Simulation summary

At the r2SCAN+rVV10 level, a Si atom (bonded to 4 F, and to N of the surface) of intact adsorbed SiF4 on clean β-Si3N4(0001) surface (coverage 0.67 per nm²) (remark: the surface is metastable, as it has a lower form; partly dissociated, with a bond stretched by over 18%; at best metastable, as a reacted form is lower) shows a shortest bond length Si-F of 1.56 Å, a longest bond length Si-F of 1.87 Å, a bond length Si-N (to the surface) of 1.82 Å and a height above the adsorbate-free surface's top heavy atom of 1.7 Å.